Computed values

Crystal, Symmetry, System, Functional, Volume [Å³ per atom]
MoSTe, R3m, -1% uniaxial strain along [1-100], PET-OMat-S+D3(BJ) (machine-learned potential), 19.9